First-principles data

| formula | space group | case | theory | result |
|---|---|---|---|---|
| orthorhombic NiSi | Pnma | under uniaxial strain of +0.75% in the [010] direction | HISS | density of states within about 0.2 eV of the Fermi level 0.165 states/eV per atom; energy relative to the unstrained cell 0.360 meV/atom; uniaxial stress, positive in tension 1.222 GPa |
| tetragonal Y3GaAlN5 | I4mm | - | r2SCAN meta-GGA | density 5.513 g/cm³; mean distance to the nearest neighbour 2.147 Å; lattice constant a 3.272 Å; lattice constant c 24.38 Å; mean distance from the Y site to its 6 nearest neighbours 2.380 Å |
| trigonal Al2BPAs2 | P3m1 | under 9 GPa pressure | SCAN+rVV10 | calculated smallest direct gap 0.901 eV |
| LaPtSiN | P4/nmm | - | r2SCAN meta-GGA | calculated band gap 0.00 eV |
| c-BAs | - | - | DFT (PBEsol) | highest zone-centre vibration of the computed cell 728.5 cm⁻¹ |
| monoclinic Pb2ZrTiO6 | Cm | - | MS1 | calculated band gap 3.09 eV |
| chalcopyrite CuBSe2 | I-42d | - | DFT (PBEsol) | lowest optical phonon at the zone centre (negative if imaginary) 74.76 cm⁻¹ |
| tetragonal TaIrRhAl | I-4m2 | - | DFT (PBEsol) | density of states within about 0.2 eV of the Fermi level 0.371 states/eV per atom; mean Fermi velocity 3.657 10⁵ m/s; shear modulus (Hill average) 91.74 GPa; Young's modulus (Hill average) 246.0 GPa; elastic constant C11 327.4 GPa; elastic constant C12 230.4 GPa |